{"formula": "HCl* → Cl* + H* on Mo(110)", "xc": "RPBE//rev-vdW-DF2", "remark": "probably too high; no saddle, as the path falls straight to the products", "E_a along the proposed path (from the adsorbed reactant) [eV]": 0.06, "maximum energy along the proposed reaction path, relative to the gas-phase reactant [eV]": 0.11}
{"formula": "Ru(c-CCHCHCHCHCH)* → Ru* + c-CCHCHCHCHCH* on Ru(10-15)", "xc": "r2SCAN+rVV10//rev-vdW-DF2", "remark": "the same calculation in rev-vdW-DF2 missed its lab check; no saddle, and the path may rise further", "E_a along the proposed path (from the adsorbed reactant) [eV]": 0.36}